First-principles data

Task: estimate the r²SCAN ΔSCF on r²SCAN+rVV10 geometries result for a Sn atom (bonded to 4 F) of intact adsorbed SnF4 on pristine copper (111) substrate (adsorbed at an areal density of 1.14/nm²) (remark: its lab check passed, but had no case like this; partly dissociated, with a bond stretched by over 18%; its calibration, in a metal, may not carry over).
Answer: core-level Sn 3d5/2 binding energy (from the Fermi level, calibrated to one measured line) 486.74 eV

Q: What does HSE06 ΔSCF give for an added Sn atom (bonded to 5 O at 1.98 to 2.28 Å and 1 F at 2.10 Å; 4.1 Å into the amorphous InGaZnO4 from the interface) at Sn on Ga's site with added F (charge 0; 5.0 Å into the amorphous InGaZnO4 from the interface) in a stack of amorphous InGaZnO4 capped with amorphous SiO2 (model no. 2) (remark: atoms' shifts narrowly missed their lab check; one small model of the interface)?
A: The core-level Sn 3d5/2 binding energy (from the valence band maximum of amorphous InGaZnO4, calibrated to one measured line) is 484.67 eV.

Q: What does r²SCAN ΔSCF on r²SCAN+rVV10 geometries give for a Sn atom (bonded to 2 N, and to Al of the surface) of intact adsorbed Sn(NMe2)4 on bare Al(111) (coverage 0.91 per nm²) (remark: its lab check passed, but had no case like this; partly dissociated, with a bond stretched by over 18%; its calibration, in a metal, may not carry over; at best metastable, as a reacted form is lower)?
A: The core-level Sn 3d5/2 binding energy (from the Fermi level, calibrated to one measured line) is 485.35 eV.

Q: What does r²SCAN ΔSCF on r²SCAN+rVV10 geometries give for a surface Sn atom (bonded to 5 O, and to O of the adsorbate; 1.4 Å below the adsorbate-free surface's top heavy atom; one of 2 alike) beside reacted acetylacetone (enol) (split into C5H7O2 (on Sn) and H (on O)) on bare rutile SnO2(110) (coverage 0.78 per nm²) (remark: its lab check passed, but had no case like this; its calibration, in a metal, may not carry over; other products may be lower)?
A: The core-level Sn 3d5/2 binding energy (from the vacuum level of the adsorbate-free surface, calibrated to one measured line) is 493.18 eV.